r2SCAN gives AgRb2Se4Ta (space group C2) a formation energy from the elements of -1.09 eV per atom.
HSE06 predicts that Mg3Zn3N4 (space group R32) has a computed band gap of 1.85 eV.
rev-vdW-DF2 gives MgGa2Te4 (space group I-42m) a D_calc of 4.98 g/cm³ and an energy relative to the most stable decomposition products of 14 meV atom⁻¹.
PBE predicts that CoF6LiPd (space group P-31c) has a maximum on-site magnetic moment of 2.75 μB, a saturation magnetic polarisation J_s of 0.23 T, a spin polarization ratio at the Fermi energy (absolute value) of 100 % and an energy change from FM to the most stable non-FM ordering of 38 meV per magnetic atom.
r2SCAN gives IrTcW2 (space group Pmm2) a D_calc of 18.18 g/cm³, an energy relative to the most stable decomposition products of 196 meV atom⁻¹, an E_coh of 7.33 eV per atom and a total DOS at the Fermi energy of 0.82 per eV per atom.
r2SCAN+U predicts that AsCrMnO6 (space group P42nm) has a formation energy from the elements of -1.83 eV per atom.
r2SCAN gives EuHg3 (space group P63/mmc) a cell volume per atom of 26.4 Å³ per atom.
r2SCAN predicts that BaCoS2 (space group Cmcm) has a magnetization M of 0.00 μB/atom.
r2SCAN+U predicts that CrO3Sb (space group R3m) has a cell volume per atom of 12.5 Å³ per atom.
GW (G0W0 from r2SCAN) predicts that double perovskite LuNbO6Sr2 has a computed band gap of 5.30 eV.
HSE06 with spin-orbit coupling predicts that AuBr6CuRb2 (space group I4/mmm) has a computed band gap of 0.73 eV.
r2SCAN+rVV10 gives Lu3Nb2O12Ta (space group P1) (no spin) a formation energy from the elements of -3.44 eV per atom.
r2SCAN+rVV10 gives Ta5VS4 (space group Aem2) a magnetization M of 0.00 μB/atom.
r2SCAN+rVV10 gives ordered Cs0.5K0.5SnI3 (space group Cm) a D_calc of 4.32 g/cm³ and an E_coh of 2.71 eV per atom.
r2SCAN+rVV10 predicts that CsGa27Ge25Te26 (space group R3) has a rigidity modulus of 11 GPa and an E of 26 GPa.
r2SCAN+rVV10 predicts that I4K2Sr (space group Imma) has a formation energy from the elements of -1.75 eV per atom.